DFT results

When ordered K$_{0.5}$Li$_{0.5}$NbO$_{3}$ (R3) is calculated with r²SCAN, the electron effective mass m* is 1.06 m_e.